Computed values

DFT (PBEsol) predicts that zincblende GaP (space group F$\bar{4}$3m, #216) (-0.5% biaxial strain parallel to (001)) has a m$_h$* (harmonic average over directions) of 0.209 m0, a polycrystalline shear modulus in the Voigt-Reuss-Hill approximation of 53.25 GPa, a modulus of elasticity (Hill average) of 132.8 GPa, a strain energy of 0.502 meV/atom and a polycrystalline Poisson's ratio ν (Hill average) of 0.247. Experimentally, unstrained GaP (F-43m) has a Young's modulus of 140 GPa and a Poisson's ratio of 0.305 (298 K). Experimentally, unstrained GaP (cubic, F-43m) has a hole mass of 0.6 m_e. Experimentally, unstrained GaP (zincblende, F-43m) has a shear modulus of 58 GPa (isotropic polycrystal average).
r2SCAN+rVV10 predicts that HfSnS$_4$ (space group I$\bar{4}$, #82) (remark: doubtful: it includes the strain energy of another functional's geometry) has a formation energy per atom of -0.97 eV per atom.
MACE-MPA-0 (machine-learned potential) gives L10 TiAl (under 5 GPa pressure) (remark: without LO-TO splitting) an ω$_{max}$(Γ) of 301 1/cm.
DFT (PBEsol) predicts that ordered Zn$_{0.25}$Cd$_{0.75}$Te (space group P$\bar{4}$3m, #215) has a mean atomic volume of 32.6 Å³/atom.
r2SCAN+D3(BJ) gives Na$_3$AgBr$_4$ (space group Pm$\bar{3}$m, #221) an electron effective mass of 0.29 m0.
PW91 gives W (space group Im-3m) a mean density of states in a window of roughly ±0.4 eV centred on E$_F$ of 0.491 states/eV per atom.
DFT (PBEsol) gives Na3As-type Li$_3$P (+1% biaxial strain parallel to (11$\bar{2}$0)) a polycrystalline Poisson's ratio ν (Hill average) of 0.159, a polycrystalline longitudinal sound velocity of 7.552 km s⁻¹, a polycrystalline transverse sound velocity of 4.810 km s⁻¹ and a Debye temperature Θ$_D$ from the average sound velocity of 644.7 K.
r2SCAN meta-GGA predicts that AuCuAl (space group F-43m) has a directionally averaged resistivity–mean free path product of 7.278 10⁻¹⁶ Ω m².
DFT (PBEsol) gives NbAlC (space group P4/nmm, #129) a mean density of states in a window of roughly ±0.2 eV centred on E$_F$ of 0.441 states/eV per atom, a polarization-averaged intraband plasma energy of 5.799 eV, a ħω_p,ab of 6.355 eV, a free-carrier plasma energy in the c direction of 4.484 eV, a directionally averaged resistivity–mean free path product of 10.10 10⁻¹⁶ Ω m² and a ρ$_{0λ}$ within the basal plane of 8.577 10⁻¹⁶ Ω m².
DFT (PBEsol) predicts that HfSiC$_2$ (space group P$\bar{4}$m2, #115) (+0.75% biaxial strain parallel to (001)) has a polycrystalline shear modulus in the Voigt-Reuss-Hill approximation of 42.63 GPa, a modulus of elasticity (Hill average) of 118.0 GPa, an elastic tensor component C$_{11}$ of 310.8 GPa, an elastic tensor component C$_{12}$ of 64.73 GPa, an elastic tensor component C$_{13}$ of 129.6 GPa and an elastic tensor component C$_{33}$ of 263.1 GPa.
DFT (PBEsol) gives Nowotny–Juza LiMgAs a mean atomic volume of 19.4 Å³/atom.
DFT (PBEsol) gives AlBP$_2$ (space group R3m, #160) (uniaxially strained by -1% along [11$\bar{2}$0]) a theoretical minimum vertical band gap of 1.405 eV.
PET-OMAD-S+D3(BJ) (machine-learned potential) predicts that YSc$_2$GaN$_4$ (space group Cmmm, #65) has a compression modulus of 201 GPa.
DFT (PBEsol) predicts that AlZrC$_2$ (space group R$\bar{3}$m, #166) has a Debye temperature Θ$_D$ from the average sound velocity of 597.8 K.
DFT (PBEsol) predicts that ordered TaAs$_{0.5}$P$_{0.5}$ (space group P$\bar{6}$m2, #187) has a ρ$_{0λ}$ within the basal plane of 69.76 10⁻¹⁶ Ω m², a ρ$_0$ × λ (∥ c) of 40.22 10⁻¹⁶ Ω m², a polycrystalline Poisson's ratio ν (Hill average) of 0.242, a polycrystalline longitudinal sound velocity of 5.549 km s⁻¹, a polycrystalline transverse sound velocity of 3.238 km s⁻¹ and a Debye temperature Θ$_D$ from the average sound velocity of 422.4 K.
vdW-DF gives AlB$_3$N$_4$ (space group P$\bar{4}$3m, #215) an electron effective mass of 0.42 m0.